First-principles data

Mg2SnO4 [C2/m, No. 12], +1.5% [100] uniaxial strain / PBEsol / hole mass (harmonic mean over directions): 2.452 m_e / energy relative to the unstrained cell: 1.195 meV/atom / uniaxial stress, positive in tension: 2.448 GPa